Formula & Symmetry & System & Method & Remark & Surface energy σ [J m-2] & measured \\
\hline
Cd$_5$SSe$_2$Te$_2$(11$\bar{2}$0) & R3m & slab thickness = 8.9 Å & Stillinger-Weber (force field) & - & 0.7 & - \\
LaSbTe & P4/nmm & (101) surface, 7.9 Å film & LDA & doubtful: it includes the strain energy of another functional's geometry & 0.8 & - \\
cobalt distannide(101) & I4/mcm & slab thickness = 6.1 Å & PET-OMat-S (machine-learned potential) & - & 0.7 & - \\
In$_2$GaAs$_2$Sb(010) & Imm2 & slab thickness = 13.1 Å & GGA-PBE & - & 0.5 & - \\
cesium rubidium hydride CsRbH$_2$ & R$\bar{3}$m & (11$\bar{2}$0) surface plane, slab thickness = 8.6 Å & MACE-MPA-0 (machine-learned potential) & - & 0.3 & - \\
indium gallium aluminum nitride InGaAlN$_3$ & P2$_1$ & (001) surface plane, slab thickness = 4.9 Å & SCAN & doubtful: it includes the strain energy of another functional's geometry & 2.2 & - \\
Ti-Nb-Ru compound TiNbRu$_2$ & P4/mmm & (110) surface plane, slab thickness = 6.6 Å & MACE-MPA-0 (machine-learned potential) & - & 2.2 & - \\
Ru-Rh compound RuRh & C2/m & (001) surface plane, slab thickness = 4.1 Å & r²SCAN & - & 2.7 & - \\
SnPb$_3$C$_2$Ge$_2$(11$\bar{2}$0) & P3m1 & slab thickness = 4.1 Å & PET-OMAD-S (machine-learned potential) & - & 0.5 & - \\
rutile SnO2 & P42/mnm & (110) surface, 10.1 Å film & MACE-MPA-0+D3(BJ) (machine-learned potential) & - & 1.4 & - \\
nickel monosilicide(110) & Pmmn & slab thickness = 4.4 Å & MACE-MPA-0 (machine-learned potential) & doubtful & 1.1 & - \\
Ge2Sb2Te5 & Cm & (010) surface, 6.0 Å film & LAK & doubtful: it includes the strain energy of another functional's geometry & 0.1 & - \\
potassium tin arsenide KSnAs & P6$_3$mc & (10$\bar{1}$0) surface plane, slab thickness = 7.1 Å & PET-MAD-S 1.6 (machine-learned potential) & - & 0.6 & - \\
gallium aluminum oxide GaAlO$_3$ & R$\bar{3}$ & (0001) surface plane, slab thickness = 8.9 Å & LDA & doubtful: it includes the strain energy of another functional's geometry & 1.5 & - \\
zinc-blende indium phosphide(110) & F$\bar{4}$3m & slab thickness = 18.7 Å & WC & doubtful: it includes the strain energy of another functional's geometry & 0.7 & surface energy 0.86 J/m² (single crystal, (110) face, indentation bend fracture) \\
gadolinium scandium silicide GdScSi$_2$ & Amm2 & (010) surface plane, slab thickness = 6.3 Å & PET-OMat-S (machine-learned potential) & - & 1.6 & - \\
Co-Ag-Cu compound CoAgCu$_2$ & P$\bar{6}$m2 & (11$\bar{2}$0) surface plane, slab thickness = 7.8 Å & EAM (force field) & - & 1.4 & - \\
wurtzite AlP & P63mc & (10-10) surface, 13.4 Å film & GGA-PBEsol & - & 0.9 & - \\
TiTaSiGe(010) & Cm & slab thickness = 3.6 Å & GGA-PBE & - & 1.7 & - \\
hafnium zirconium carbide Hf$_2$ZrC$_3$ & P$\bar{3}$m1 & (10$\bar{1}$0) surface plane, slab thickness = 5.7 Å & GGA-PBE & - & 3.8 & - \\
yttrium scandium indium nitride YSc$_2$InN$_4$ & I$\bar{4}$m2 & (100) surface plane, slab thickness = 9.2 Å & PET-MAD-S 1.6 (machine-learned potential) & - & 1.1 & - \\
PdTeSe(11$\bar{2}$0) & P3m1 & slab thickness = 9.8 Å & rev-vdW-DF2 & - & 0.8 & - \\
MnP-type PdGe & Pnma & (001) surface, 9.3 Å film & optB88-vdW & - & 1.3 & - \\
Li-Ag-Cd compound Li$_2$AgCd & F$\bar{4}$3m & (110) surface plane, slab thickness = 11.4 Å & SevenNet-0 (machine-learned potential) & - & 0.6 & - \\